Within DFT-r2SCAN, monoclinic Cr2Rh6Pt (space group C2/m) is found to have a theoretical band gap with SOC of 0.00 eV.